Calculated properties

At the PBEsol level, a (100)-oriented surface of monoclinic Pb2HgS3 [#12] (film thickness 12.0 Å) shows an electron affinity of 3.53 eV.

At the rVV10 level, As substituting for O in AgNCO [P21/m] (1 in 8) (remark: doubtful: it relaxed to a cell whose proportions differ from the given one's by over 8%) shows a net spin moment of the cell of 1 μB and a largest spin moment on one atom of 0.122 μB.

At the MACE-MPA-0 (machine-learned potential) level, a neutral Al vacancy (next to 10 Al and 2 Ti) in TiAl7 [Fm-3m] (32-atom cell, Ti-rich) shows a defect formation energy of 0.88 eV.

At the HSE06 level, Ba2CuGa7 [C222] shows a density of states within about 0.4 eV of the Fermi level of 0.295 states/eV per atom.